First-principles data

| Formula | System | Method | Remark | Core-level C 1s binding energy (from the vacuum level of the adsorbate-free surface, calibrated to one measured line) [eV] |
|---|---|---|---|---|
| hydroxylated wurtzite ZnO(0001) (5.6 bridging OH/nm²) | C atom (in C9H17N2Zr; bonded to 3 H and N; one of 4 alike) of the adsorbed product of the step O-H* + ZrCp(NMe2)3 → O-Zr(C5H5)(NMe2)2* + HNMe2, surface concentration Γ = 0.92 nm⁻² | HSE06 ΔSCF on r2SCAN+rVV10 geometries | its lab check passed, but had no case like this; the slab has an unscreened polarization field; the slab's own field lowers the top's lines by roughly 0.2 eV against the substrate's; the product may have lower forms | 288.23 |
| bare MgO(100) surface | C atom (in C4F5; bonded to C and F, and to O of the surface) of reacted hexafluorobutadiene (split into C4F5 (on Mg and O) and F (on Mg)), surface concentration Γ = 0.71 nm⁻² | PBEsol ΔSCF on r2SCAN+rVV10 geometries | its lab check passed, but had no case like this; other products may be lower | 292.95 |